Relaxed structures from a DFT study of an O vacancy near the interface of HfSiO4 on Si(001)

They can include metastable forms and reference structures, such as a clean host or a free molecule. Learned potentials proposed many of the starting structures, and made any amorphous part.

A reaction's end (H6Hf19O87Si123), relaxed in r2SCAN:
235
Lattice="10.8885 0 0 0 10.8885 0 -1.2979 0.0441 32.6726" pbc="T T T"
O 9.259 1.446 0.143
O 1.215 3.947 0.073
O 3.603 6.829 0.066
Si 4.835 5.781 0.419
Si 5.63 10.256 0.435
Si 0.26 5.235 0.453
Si 8.114 2.517 0.626
Si 7.443 8.669 0.622
Si 10.362 0.361 0.689
Si 2.294 2.895 0.75
Si 2.557 7.936 0.715
Si 9.335 4.199 1.731
Si 6.487 1.255 1.759
Si 6.459 6.888 1.786
Si 3.847 9.544 1.848
Si 3.857 4.168 1.902
Si 9.197 9.588 1.887
Si 1.052 1.427 2.048
Si 1.111 6.743 2.057
Si 7.898 5.511 3.09
Si 2.48 0.015 3.235
Si 5.204 2.705 3.153
Si 10.57 8.193 3.226
Si 7.863 0.048 3.281
Si 10.59 2.865 3.291
Si 5.134 8.169 3.277
Si 2.516 5.449 3.384
Si 6.573 4.11 4.504
Si 3.818 1.408 4.584
Si 9.232 1.448 4.606
Si 9.201 6.84 4.572
Si 1.091 9.547 4.577
Si 6.507 9.555 4.625
Si 1.089 4.125 4.689
Si 3.831 6.85 4.7
Si 10.623 0.059 5.926
Si 5.227 5.455 5.95
Si 5.158 0.05 5.973
Si 2.454 2.736 5.991
Si 7.889 2.796 5.963
Si 10.587 5.514 5.97
Si 2.435 8.221 5.997
Si 7.873 8.195 5.974
Si 6.531 1.423 7.317
Si 3.832 4.123 7.312
Si 9.248 4.143 7.348
Si 1.063 6.864 7.336
Si 9.26 9.582 7.293
Si 1.083 1.384 7.35
Si 6.538 6.828 7.359
Si 3.797 9.587 7.358
Si 2.439 0.046 8.735
Si 7.899 0.049 8.661
Si -0.276 2.769 8.702
Si 5.182 2.78 8.685
Si 2.456 5.496 8.657
Si 7.9 5.489 8.735
Si -0.282 8.237 8.684
Si 5.163 8.209 8.708
Si 3.836 1.43 10.05
Si 1.117 4.142 10.038
Si 9.23 1.402 10.056
Si 6.517 4.128 10.089
Si 3.78 6.85 10.066
Si 9.259 6.888 10.062
Si 1.068 9.561 10.085
Si 6.55 9.586 10.051
Si -0.302 0.042 11.421
Si 5.193 0.07 11.411
Si 7.852 2.73 11.443
Si 2.507 2.809 11.404
Si -0.241 5.526 11.379
Si 5.152 5.512 11.438
Si 7.896 8.233 11.442
Si 2.432 8.206 11.457
Si 1.141 1.406 12.677
Si 9.259 4.152 12.665
Si 3.836 4.152 12.849
Si 1.072 6.845 12.841
Si 6.501 6.891 12.795
Si 3.841 9.596 12.757
Si 9.226 9.6 12.841
Si 6.488 1.389 12.884
Si -0.217 2.795 13.932
Si 7.875 5.454 14.04
Si 2.483 0.079 14.083
Si 2.471 5.509 14.213
Si -0.311 8.219 14.191
Si 5.176 8.304 14.198
Si 5.152 2.783 14.282
Si 7.832 10.897 14.27
Si 9.332 1.494 15.299
Si 1.054 4.077 15.425
Si 9.087 6.874 15.446
Si 1.16 9.598 15.451
Si 3.702 1.412 15.625
Si 6.636 4.137 15.571
Si 3.853 6.899 15.563
Si 6.483 9.571 15.795
H 6.146 1.652 16.516
Si -0.134 0.239 16.632
Si -0.488 5.354 16.586
Si 5.625 5.908 16.719
Si 8.401 3.034 16.798
Si 2.001 2.492 16.91
Si 7.308 7.585 16.895
Si 2.728 8.521 16.863
H 6.59 1.387 17.075
Si 4.899 10.871 17.12
O 9.394 4.255 17.281
O 0.878 1.325 17.419
O 3.827 9.603 17.617
H 9.945 10.383 17.627
O 0.341 6.216 17.673
O 8.239 2.091 18.1
H 5.263 5.538 18.109
O 2.063 8.16 18.316
O 2.379 3.01 18.392
O 7.614 7.53 18.505
Si 4.731 0.888 19.406
Hf 0.57 7.132 19.355
O 3.08 0.567 19.572
O -0.331 0.408 19.837
O 9.887 8.532 19.766
Hf 3.171 9.342 19.89
Hf 8.829 1.695 19.962
Hf 1.498 2.041 19.952
O 5.049 2.357 20.032
O 9.796 5.849 20
O -0.136 3.216 20.146
O 4.136 7.663 20.12
O 7.471 0.359 20.229
O 4.313 4.975 20.208
O 1.927 6.189 20.356
Hf 8.226 7.263 20.357
O 1.238 9.149 20.367
O 5.169 10.473 20.375
O 8.304 3.607 20.461
Si -0.253 9.801 20.512
Si 9.702 4.353 20.719
Si 3.506 6.287 20.747
Si 4.253 3.517 20.911
O 2.717 3.072 21.069
O 7.58 8.97 21.246
Si 6.582 10.335 21.38
O 7.017 6.203 21.635
O 1.359 0.902 21.879
O 3.148 9.713 22.044
O 9.307 1.617 22.092
O -0.663 9.866 22.071
O 9.955 4.702 22.29
O 3.637 6.471 22.331
O 9.27 7.329 22.34
O 4.948 3.764 22.398
O 6.876 0.552 22.589
O 5.703 9.215 22.563
Si 2.64 0.245 22.701
O 3.819 1.286 22.912
Si 7.987 1.629 23.103
Si 9.637 6.002 23.216
Hf 7.316 7.988 23.174
Hf -0.207 0.355 23.31
Hf 6.53 5.006 23.287
Hf 4.106 8.142 23.299
O 7.334 3.08 23.361
O 5.726 6.945 23.887
O 8.221 5.853 24.033
O 2.057 7.954 23.992
Hf 4.57 2.641 24.141
O 1.827 10.856 24.092
O 0.012 6.157 24.187
O 8.865 0.942 24.33
O 7.807 9.111 24.652
Si 1.329 6.782 24.864
O -0.257 9.981 24.949
O 5.698 1.299 24.982
O 5.596 4.363 25.122
O 3.957 9.156 25.146
O 2.43 5.627 25.181
O 3.014 3.081 25.289
Hf 1.732 9.398 25.715
Hf 8.84 10.281 25.789
Si 2.527 4.351 26.174
O 0.967 7.64 26.191
Si 5.904 1.083 26.549
Si 4.518 9.249 26.669
O 7.428 0.639 26.91
O 9.817 1.146 26.932
O 1.069 4.24 26.905
O 5.022 10.73 27.028
O 5.659 8.168 27.061
Hf 5.703 4.408 27.167
O 1.187 10.596 27.205
O 5.635 2.481 27.28
O 3.586 4.578 27.414
O 8.969 9.135 27.399
O 3.156 9.08 27.513
O 7.617 4.71 27.705
Si 0.195 0.75 27.803
O 1.121 1.99 28.376
O 5.175 6.127 28.613
Si 5.791 7.633 28.612
Hf 8.393 1.078 28.663
Hf 0.595 4.079 28.752
O 9.561 3.197 28.852
Si 8.463 8.867 28.901
O 3.53 0.822 29.045
Si 8.641 4.592 28.954
O -0.925 5.6 29.036
O 7.373 7.655 29.001
O -0.603 0.285 29.172
O 5.247 3.79 29.535
O 7.83 10.247 29.455
Si 2.302 1.677 29.557
O 1.616 5.7 29.616
O 4.895 8.542 29.584
Hf 3.679 5.026 29.679
Hf 3.341 9.758 29.657
O 7.173 2.06 29.78
O -1.095 8.494 29.819
O 2.401 3.291 29.867
O 1.606 8.76 29.913
O 7.722 4.545 30.3
Si 6.55 3.392 30.415
Hf 0.179 7.005 30.38
O 1.568 0.658 30.596
Hf 0.185 10.091 30.734
O 3.97 5.386 31.57
O 3.847 10.255 31.556
O -0.942 6.094 31.712
H 6.576 8.311 31.927
O 6.126 3.2 31.955
O -1.038 10.796 32.047
O 0.405 8.422 32.051
H 1.699 2.234 32.33

A reaction's end (H6Hf19O87Si123), relaxed in r2SCAN:
235
Lattice="10.8885 0 0 0 10.8885 0 -1.2979 0.0441 32.6726" pbc="T T T"
O 1.227 3.924 0.046
O 9.252 1.411 0.131
O 3.606 6.805 0.083
Si 4.838 5.761 0.447
Si 5.643 10.229 0.436
Si 0.267 5.203 0.454
Si 8.113 2.481 0.633
Si 7.447 8.625 0.604
Si 10.357 0.331 0.684
Si 2.298 2.866 0.731
Si 2.559 7.915 0.72
Si 9.351 4.152 1.728
Si 6.501 1.207 1.764
Si 6.478 6.848 1.786
Si 3.865 9.506 1.847
Si 3.865 4.121 1.894
Si 9.208 9.537 1.864
Si 1.063 1.389 2.029
Si 1.126 6.699 2.056
Si 5.212 2.653 3.142
Si 7.912 5.458 3.08
Si 10.577 8.142 3.21
Si 2.489 10.859 3.218
Si 10.604 2.813 3.281
Si 5.149 8.119 3.269
Si 7.88 10.876 3.269
Si 2.529 5.395 3.376
Si 6.594 4.045 4.485
Si 3.837 1.345 4.568
Si 9.257 1.379 4.588
Si 9.221 6.777 4.556
Si 1.111 9.485 4.554
Si 6.531 9.487 4.607
Si 1.111 4.06 4.674
Si 3.856 6.785 4.684
Si 7.91 2.721 5.938
Si 5.25 5.381 5.928
Si 10.608 5.444 5.947
Si 5.179 10.862 5.943
Si 10.646 10.874 5.905
Si 2.474 2.665 5.971
Si 7.893 8.122 5.953
Si 2.456 8.152 5.969
Si 1.114 1.301 7.323
Si 6.561 1.329 7.28
Si 3.862 4.04 7.286
Si 9.28 4.058 7.317
Si 6.569 6.743 7.332
Si 1.093 6.782 7.303
Si 3.828 9.505 7.327
Si 9.29 9.497 7.265
Si 5.208 2.672 8.64
Si 2.482 5.409 8.623
Si -0.254 8.143 8.647
Si 7.932 10.848 8.627
Si -0.244 2.681 8.67
Si 7.932 5.394 8.7
Si 5.192 8.117 8.673
Si 2.473 10.845 8.7
Si 3.867 1.333 10.02
Si 9.277 1.301 10.02
Si 1.154 4.046 10.005
Si 6.561 3.997 10.024
Si 3.817 6.748 10.027
Si 9.304 6.778 10.025
Si 1.109 9.458 10.034
Si 6.59 9.483 10.007
Si 7.902 2.627 11.399
Si 2.537 2.712 11.377
Si -0.202 5.414 11.355
Si 5.184 5.354 11.351
Si 2.458 8.099 11.409
Si 7.937 8.119 11.388
Si -0.243 10.826 11.373
Si 5.232 10.85 11.361
Si 9.309 4.03 12.649
Si 1.179 1.306 12.653
Si 6.55 6.7 12.671
Si 3.871 9.486 12.693
Si 6.542 1.276 12.819
Si 3.881 4.042 12.819
Si 1.123 6.726 12.808
Si 9.297 9.478 12.768
Si -0.186 2.667 13.939
Si 7.92 5.338 14.004
Si 5.186 8.057 14.005
Si 2.555 10.887 14.044
Si -0.259 8.1 14.145
Si 5.218 2.663 14.226
Si 2.518 5.397 14.198
Si 7.904 10.772 14.164
Si 9.35 1.35 15.304
Si 1.13 3.94 15.416
Si 9.17 6.727 15.418
Si 1.222 9.497 15.368
Si 6.665 4.018 15.521
Si 3.906 6.796 15.549
Si 6.569 9.246 15.457
Si 3.829 1.301 15.602
Si -0.057 0.109 16.59
Si -0.418 5.219 16.586
Si 5.681 5.783 16.698
Si 5.105 10.527 16.696
Si 8.389 2.917 16.761
Si 7.378 7.447 16.84
Si 2.794 8.492 16.82
Si 2.088 2.373 16.919
O 9.432 4.115 17.23
O 0.987 1.179 17.326
O 3.918 9.598 17.535
H 10.089 10.246 17.634
H 6.045 0.078 17.741
O 0.342 6.136 17.694
O 8.125 2.049 18.086
H 5.314 5.414 18.09
O 2.07 8.235 18.267
H 5.077 1.58 18.416
O 2.305 2.998 18.401
O 7.62 7.576 18.462
Hf 0.534 7.243 19.27
O 3.049 0.778 19.728
O -0.372 0.564 19.839
Si 4.649 1.253 19.758
O 9.878 8.647 19.767
Hf 3.173 9.538 19.866
Hf 8.775 1.823 19.954
O 9.743 5.979 19.992
Hf 1.431 2.22 20.058
O -0.216 3.359 20.147
O 4.088 7.844 20.153
O 7.451 0.484 20.285
O 4.239 5.159 20.335
O 1.241 9.354 20.276
O 8.23 3.736 20.421
O 1.854 6.37 20.357
Hf 8.187 7.381 20.353
O 5.142 10.676 20.4
Si -0.268 9.943 20.486
O 4.984 2.569 20.609
Si 9.616 4.491 20.713
Si 3.419 6.492 20.783
O 2.544 3.355 21.182
Si 4.091 3.794 21.192
O 7.537 9.085 21.237
Si 6.556 10.459 21.406
O 6.993 6.319 21.666
O 1.311 1.072 21.936
O 9.249 1.755 22.113
O 3.113 9.89 22.06
O -0.656 9.994 22.052
O 9.85 4.826 22.289
O 9.229 7.464 22.347
O 3.497 6.685 22.363
O 6.841 0.645 22.636
O 5.668 9.34 22.555
Si 2.6 0.409 22.75
O 4.724 4.103 22.677
O 3.753 1.48 22.988
Si 7.93 1.751 23.123
Si 9.592 6.136 23.221
Hf 7.278 8.111 23.173
Hf -0.257 0.476 23.325
Hf 4.057 8.313 23.316
O 7.204 3.18 23.364
Hf 6.483 5.157 23.369
O 5.669 7.076 23.887
O 2.018 8.08 24.044
O 1.781 0.088 24.124
O 8.191 6.008 24.073
O -0.007 6.26 24.163
Hf 4.558 2.762 24.28
O 8.82 1.079 24.357
O 7.767 9.233 24.655
Si 1.282 6.889 24.889
O 5.653 1.329 25.038
O -0.304 10.098 24.96
O 5.614 4.477 25.233
O 2.374 5.732 25.238
O 3.933 9.288 25.167
O 2.985 3.185 25.389
Hf 1.693 9.494 25.731
Hf 8.798 10.399 25.802
Si 2.484 4.468 26.244
O 0.89 7.747 26.207
Si 5.866 1.137 26.606
Si 4.494 9.298 26.693
O 7.411 0.761 26.955
O 9.802 1.23 26.968
O 1.026 4.332 26.969
O 5.602 8.17 27.054
O 5.06 10.741 27.109
O 1.174 10.675 27.235
O 5.526 2.535 27.304
Hf 5.681 4.467 27.26
O 8.94 9.242 27.405
O 3.546 4.696 27.48
O 3.123 9.137 27.522
Si 0.178 0.822 27.833
O 7.606 4.72 27.768
O 1.112 2.054 28.407
Si 5.779 7.686 28.619
Hf 8.386 1.132 28.709
O 5.182 6.175 28.682
Hf 0.574 4.12 28.814
O 9.547 3.224 28.936
Si 8.453 8.931 28.906
Si 8.621 4.615 29.021
O 7.366 7.717 28.981
O 3.536 0.885 29.052
O -0.953 5.631 29.078
O -0.607 0.336 29.199
O 7.824 10.297 29.496
Si 2.304 1.725 29.574
O 5.222 3.834 29.565
O 4.892 8.614 29.578
Hf 3.655 5.078 29.716
O 1.595 5.74 29.671
Hf 3.331 9.817 29.661
O 7.133 2.104 29.791
O -1.1 8.531 29.81
O 2.392 3.334 29.91
O 1.609 8.788 29.924
O 7.694 4.575 30.363
Hf 0.15 7.031 30.406
Si 6.516 3.424 30.453
O 1.583 0.67 30.589
Hf 0.194 10.108 30.726
O 3.989 5.387 31.602
O 3.849 10.278 31.562
O -0.959 6.094 31.732
H 6.572 8.26 31.908
O 6.097 3.188 31.987
O -1.035 10.782 32.042
O 0.407 8.42 32.06
H 1.706 2.205 32.316

A reaction's end (H6Hf19O87Si123), relaxed in r2SCAN:
235
Lattice="10.8885 0 0 0 10.8885 0 -1.2979 0.0441 32.6726" pbc="T T T"
O 9.261 1.451 0.145
O 1.218 3.955 0.073
O 3.606 6.835 0.069
Si 4.837 5.787 0.424
Si 5.631 10.261 0.434
Si 0.26 5.24 0.456
Si 8.115 2.52 0.629
Si 7.445 8.674 0.623
Si 10.364 0.366 0.69
Si 2.558 7.941 0.716
Si 2.296 2.902 0.751
Si 9.336 4.204 1.733
Si 6.489 1.259 1.762
Si 6.462 6.894 1.788
Si 3.849 9.55 1.848
Si 3.858 4.174 1.906
Si 9.2 9.594 1.888
Si 1.055 1.433 2.047
Si 1.113 6.748 2.059
Si 7.902 5.517 3.092
Si 2.483 0.022 3.236
Si 5.207 2.712 3.155
Si 10.573 8.199 3.227
Si 7.865 0.053 3.283
Si 10.593 2.871 3.292
Si 5.137 8.176 3.279
Si 2.518 5.456 3.387
Si 6.577 4.117 4.505
Si 3.821 1.414 4.586
Si 9.235 1.454 4.607
Si 9.204 6.847 4.574
Si 1.095 9.554 4.578
Si 6.51 9.562 4.627
Si 1.092 4.13 4.691
Si 3.834 6.858 4.701
Si 10.627 0.065 5.926
Si 5.162 0.057 5.976
Si 2.458 2.743 5.993
Si 7.893 2.803 5.964
Si 5.231 5.463 5.95
Si 10.591 5.521 5.973
Si 2.439 8.229 5.998
Si 7.877 8.202 5.975
Si 6.535 1.431 7.32
Si 3.836 4.131 7.312
Si 1.068 6.871 7.337
Si 9.265 9.589 7.294
Si 1.087 1.39 7.351
Si 9.252 4.149 7.35
Si 6.542 6.835 7.36
Si 3.801 9.594 7.36
Si 2.444 0.053 8.736
Si 7.904 0.056 8.661
Si -0.272 2.775 8.703
Si 5.186 2.79 8.687
Si 2.461 5.504 8.658
Si 7.904 5.496 8.737
Si -0.277 8.244 8.684
Si 5.169 8.215 8.71
Si 3.839 1.44 10.05
Si 1.122 4.15 10.037
Si 9.236 1.408 10.058
Si 6.52 4.139 10.092
Si 3.786 6.856 10.069
Si 9.265 6.895 10.062
Si 1.075 9.567 10.086
Si 6.556 9.594 10.052
Si -0.295 0.046 11.424
Si 5.199 0.082 11.406
Si 7.858 2.741 11.44
Si 2.509 2.818 11.405
Si -0.234 5.534 11.379
Si 5.154 5.52 11.448
Si 7.903 8.239 11.442
Si 2.44 8.213 11.459
Si 1.145 1.413 12.678
Si 9.266 4.161 12.664
Si 1.083 6.849 12.842
Si 6.509 6.903 12.8
Si 3.851 9.609 12.752
Si 9.236 9.599 12.843
Si 6.495 1.401 12.879
Si 3.838 4.154 12.858
Si -0.216 2.8 13.933
Si 7.883 5.461 14.039
Si 2.496 0.09 14.08
Si 2.475 5.515 14.223
Si -0.298 8.217 14.195
Si 5.19 8.334 14.2
Si 7.845 0.025 14.257
Si 5.159 2.783 14.287
Si 9.332 1.502 15.302
Si 1.048 4.078 15.43
Si 1.171 9.609 15.444
Si 9.099 6.872 15.451
Si 3.713 1.418 15.631
Si 6.626 4.151 15.561
Si 3.866 6.922 15.554
Si 6.51 9.613 15.799
Si -0.134 0.238 16.626
Si -0.514 5.323 16.601
Si 5.652 5.955 16.702
Si 8.343 3.004 16.796
Si 1.994 2.49 16.907
Si 7.333 7.62 16.89
Si 2.744 8.541 16.855
Si 4.913 10.895 17.123
O 9.358 4.217 17.281
O 0.876 1.322 17.422
H 5.317 3.074 17.614
O 3.848 9.622 17.617
H 9.946 10.374 17.615
O 0.325 6.182 17.685
H 4.645 3.32 17.819
O 8.109 2.056 18.079
H 5.3 5.625 18.103
O 2.073 8.161 18.301
O 2.368 3.015 18.391
O 7.625 7.543 18.503
Hf 0.575 7.131 19.343
Si 4.752 0.892 19.433
O 3.096 0.574 19.567
O -0.351 0.407 19.823
O 9.891 8.523 19.764
Hf 8.801 1.69 19.928
Hf 1.49 2.037 19.949
Hf 3.181 9.344 19.89
O 9.796 5.845 20.002
O 5.057 2.327 20.135
O -0.144 3.21 20.132
O 4.138 7.657 20.106
O 7.46 0.35 20.235
O 4.311 4.959 20.217
O 1.93 6.19 20.346
O 1.242 9.166 20.347
O 8.297 3.603 20.432
Hf 8.227 7.256 20.357
O 5.171 10.45 20.374
Si -0.255 9.802 20.501
Si 9.694 4.345 20.709
Si 3.509 6.283 20.738
Si 4.238 3.512 20.949
O 2.696 3.076 21.074
O 7.584 8.962 21.253
Si 6.581 10.321 21.388
O 7.016 6.195 21.639
O 1.356 0.896 21.867
O 3.15 9.713 22.042
O 9.29 1.609 22.068
O -0.66 9.861 22.061
O 9.936 4.687 22.284
O 3.634 6.477 22.322
O 9.27 7.32 22.341
O 4.916 3.783 22.436
O 6.868 0.541 22.594
O 5.703 9.203 22.564
Si 2.636 0.245 22.698
O 3.808 1.294 22.92
Si 7.98 1.626 23.088
Si 9.634 5.99 23.212
Hf 7.319 7.978 23.179
Hf -0.215 0.355 23.297
O 7.324 3.077 23.345
Hf 6.525 5.001 23.295
Hf 4.105 8.138 23.302
O 5.723 6.939 23.892
O 8.22 5.85 24.037
O 2.055 7.951 23.989
O 1.817 10.854 24.084
Hf 4.555 2.64 24.164
O 0.018 6.14 24.174
O 8.863 0.949 24.319
O 7.806 9.112 24.651
Si 1.324 6.779 24.859
O -0.265 9.985 24.941
O 5.687 1.291 24.991
O 5.596 4.355 25.135
O 3.95 9.16 25.146
O 2.429 5.631 25.188
O 3 3.081 25.308
Hf 1.723 9.398 25.707
Hf 8.835 10.29 25.784
Si 2.52 4.357 26.186
O 0.951 7.642 26.181
Si 5.898 1.078 26.557
Si 4.51 9.244 26.67
O 7.427 0.648 26.911
O 9.816 1.154 26.93
O 1.061 4.253 26.916
O 5.027 10.718 27.04
O 5.647 8.156 27.056
Hf 5.699 4.403 27.18
O 1.187 10.607 27.191
O 5.62 2.475 27.286
O 3.581 4.585 27.424
O 8.968 9.144 27.394
O 3.147 9.077 27.513
O 7.615 4.703 27.711
Si 0.195 0.757 27.797
O 1.121 1.995 28.376
O 5.176 6.125 28.623
Si 5.79 7.633 28.61
Hf 8.395 1.082 28.663
Hf 0.592 4.081 28.762
O 9.56 3.196 28.861
Si 8.463 8.872 28.896
O 3.525 0.824 29.045
Si 8.639 4.59 28.961
O -0.928 5.6 29.042
O 7.373 7.66 28.993
O -0.6 0.285 29.166
O 5.243 3.79 29.539
O 7.832 10.251 29.455
Si 2.299 1.68 29.559
O 1.614 5.704 29.625
O 4.896 8.545 29.581
Hf 3.676 5.029 29.686
Hf 3.342 9.76 29.656
O 7.171 2.062 29.78
O -1.095 8.496 29.815
O 2.4 3.293 29.871
O 1.606 8.765 29.914
O 7.719 4.546 30.306
Si 6.548 3.392 30.418
Hf 0.176 7.009 30.384
O 1.565 0.664 30.6
Hf 0.184 10.096 30.732
O 3.971 5.389 31.576
O 3.849 10.258 31.555
O -0.947 6.101 31.716
H 6.579 8.316 31.928
O 6.123 3.199 31.958
O -1.04 10.8 32.045
O 0.405 8.427 32.051
H 1.702 2.243 32.331

A reaction's end (H6Hf19O87Si123), relaxed in r2SCAN:
235
Lattice="10.8885 0 0 0 10.8885 0 -1.2979 0.0441 32.6726" pbc="T T T"
O 1.227 3.924 0.045
O 9.252 1.41 0.13
O 3.606 6.804 0.082
Si 4.838 5.761 0.446
Si 5.643 10.228 0.434
Si 0.266 5.203 0.453
Si 8.113 2.481 0.632
Si 7.447 8.624 0.602
Si 10.357 0.331 0.683
Si 2.297 2.865 0.731
Si 2.559 7.914 0.719
Si 9.351 4.152 1.727
Si 6.502 1.206 1.763
Si 6.478 6.848 1.785
Si 3.865 9.505 1.846
Si 3.865 4.121 1.893
Si 9.208 9.537 1.863
Si 1.063 1.388 2.029
Si 1.126 6.699 2.055
Si 5.211 2.652 3.141
Si 7.912 5.458 3.079
Si 10.577 8.141 3.209
Si 2.489 10.858 3.217
Si 10.604 2.813 3.28
Si 5.149 8.118 3.268
Si 7.88 10.875 3.268
Si 2.529 5.395 3.374
Si 6.594 4.044 4.484
Si 3.836 1.345 4.567
Si 9.257 1.379 4.587
Si 9.221 6.777 4.555
Si 1.111 9.485 4.553
Si 6.531 9.487 4.606
Si 1.111 4.06 4.673
Si 3.856 6.784 4.683
Si 7.91 2.72 5.937
Si 5.25 5.38 5.928
Si 10.608 5.443 5.946
Si 5.179 10.861 5.942
Si 10.646 10.873 5.904
Si 2.474 2.665 5.97
Si 7.893 8.121 5.952
Si 2.456 8.151 5.968
Si 1.114 1.301 7.322
Si 6.561 1.329 7.28
Si 3.862 4.039 7.285
Si 9.28 4.057 7.316
Si 6.569 6.742 7.332
Si 1.093 6.782 7.303
Si 3.828 9.504 7.326
Si 9.29 9.496 7.264
Si 5.208 2.671 8.639
Si 2.482 5.409 8.622
Si -0.254 8.142 8.647
Si 7.932 10.847 8.627
Si -0.244 2.68 8.669
Si 7.932 5.393 8.699
Si 5.192 8.116 8.672
Si 2.473 10.845 8.699
Si 3.867 1.332 10.02
Si 9.277 1.3 10.019
Si 1.154 4.045 10.004
Si 6.56 3.996 10.023
Si 3.817 6.747 10.026
Si 9.304 6.777 10.024
Si 1.108 9.457 10.033
Si 6.59 9.482 10.006
Si 7.902 2.626 11.399
Si 2.536 2.711 11.376
Si -0.202 5.413 11.354
Si 5.184 5.353 11.35
Si 2.458 8.098 11.409
Si 7.937 8.118 11.387
Si -0.243 10.826 11.372
Si 5.231 10.849 11.36
Si 9.309 4.029 12.648
Si 1.179 1.305 12.652
Si 6.55 6.699 12.67
Si 3.871 9.485 12.692
Si 6.542 1.275 12.818
Si 3.881 4.041 12.818
Si 1.123 6.725 12.807
Si 9.296 9.477 12.767
Si -0.187 2.665 13.939
Si 7.92 5.337 14.003
Si 5.185 8.055 14.005
Si 2.556 10.886 14.043
Si -0.259 8.098 14.144
Si 5.218 2.662 14.225
Si 2.518 5.396 14.198
Si 7.903 10.77 14.163
Si 9.349 1.349 15.304
Si 1.129 3.939 15.414
Si 9.169 6.727 15.418
Si 1.221 9.496 15.367
Si 6.665 4.017 15.52
Si 3.906 6.795 15.549
Si 6.568 9.245 15.456
Si 3.829 1.302 15.602
Si -0.058 0.107 16.589
Si -0.418 5.218 16.585
Si 5.68 5.782 16.698
Si 5.105 10.527 16.695
Si 8.388 2.915 16.76
Si 7.378 7.446 16.84
Si 2.793 8.492 16.82
Si 2.086 2.372 16.918
O 9.432 4.113 17.23
O 0.986 1.177 17.324
O 3.917 9.598 17.534
H 10.089 10.243 17.633
H 6.045 0.078 17.739
O 0.341 6.134 17.694
O 8.124 2.048 18.086
H 5.314 5.411 18.09
O 2.069 8.234 18.266
H 5.078 1.579 18.415
O 2.302 2.997 18.399
O 7.62 7.576 18.462
Hf 0.534 7.243 19.269
O 3.049 0.779 19.727
O -0.373 0.565 19.838
Si 4.649 1.253 19.757
O 9.878 8.647 19.767
Hf 3.173 9.539 19.865
Hf 8.774 1.823 19.954
O 9.743 5.979 19.992
Hf 1.431 2.221 20.058
O -0.216 3.359 20.148
O 4.087 7.844 20.152
O 7.451 0.484 20.285
O 4.239 5.16 20.335
O 1.241 9.355 20.275
O 8.23 3.736 20.42
O 1.853 6.37 20.356
Hf 8.187 7.381 20.353
O 5.142 10.676 20.4
Si -0.268 9.943 20.485
O 4.984 2.569 20.608
Si 9.615 4.491 20.713
Si 3.418 6.492 20.782
O 2.544 3.355 21.181
Si 4.091 3.794 21.191
O 7.536 9.085 21.236
Si 6.556 10.459 21.406
O 6.993 6.319 21.665
O 1.311 1.072 21.936
O 9.249 1.755 22.113
O 3.113 9.89 22.059
O -0.656 9.995 22.051
O 9.849 4.827 22.29
O 9.229 7.464 22.346
O 3.495 6.686 22.362
O 6.841 0.645 22.635
O 5.667 9.341 22.555
Si 2.6 0.409 22.749
O 4.724 4.103 22.676
O 3.752 1.48 22.987
Si 7.93 1.751 23.123
Si 9.591 6.136 23.221
Hf 7.277 8.111 23.173
Hf -0.258 0.476 23.324
Hf 4.056 8.313 23.315
O 7.205 3.182 23.362
Hf 6.483 5.157 23.369
O 5.668 7.076 23.886
O 2.017 8.08 24.042
O 1.78 0.088 24.124
O 8.19 6.01 24.073
O -0.008 6.26 24.163
Hf 4.557 2.763 24.279
O 8.82 1.08 24.356
O 7.766 9.233 24.655
Si 1.282 6.889 24.888
O 5.655 1.333 25.036
O -0.304 10.098 24.959
O 5.614 4.477 25.232
O 2.374 5.732 25.236
O 3.931 9.287 25.166
O 2.984 3.185 25.389
Hf 1.692 9.494 25.73
Hf 8.798 10.399 25.802
Si 2.483 4.468 26.243
O 0.89 7.747 26.206
Si 5.866 1.138 26.605
Si 4.493 9.299 26.692
O 7.41 0.759 26.955
O 9.801 1.23 26.967
O 1.025 4.333 26.968
O 5.604 8.173 27.053
O 5.056 10.744 27.105
O 1.173 10.675 27.235
O 5.527 2.536 27.304
Hf 5.681 4.468 27.259
O 8.94 9.242 27.404
O 3.545 4.696 27.48
O 3.123 9.137 27.521
Si 0.177 0.822 27.832
O 7.605 4.72 27.767
O 1.112 2.054 28.406
Si 5.779 7.687 28.618
Hf 8.386 1.131 28.708
O 5.181 6.176 28.68
Hf 0.574 4.12 28.813
O 9.546 3.224 28.935
Si 8.453 8.931 28.905
Si 8.621 4.615 29.02
O 7.366 7.717 28.981
O 3.536 0.886 29.052
O -0.953 5.631 29.078
O -0.607 0.336 29.199
O 7.824 10.297 29.495
Si 2.303 1.726 29.574
O 5.222 3.835 29.564
O 4.893 8.615 29.577
Hf 3.655 5.079 29.715
O 1.595 5.74 29.67
Hf 3.33 9.817 29.66
O 7.133 2.104 29.79
O -1.101 8.531 29.81
O 2.391 3.335 29.909
O 1.609 8.789 29.923
O 7.694 4.575 30.362
Hf 0.149 7.031 30.406
Si 6.516 3.424 30.452
O 1.582 0.672 30.588
Hf 0.194 10.108 30.726
O 3.989 5.388 31.601
O 3.848 10.277 31.561
O -0.96 6.094 31.731
H 6.572 8.259 31.907
O 6.097 3.188 31.986
O -1.035 10.782 32.042
O 0.407 8.42 32.059
H 1.704 2.204 32.315
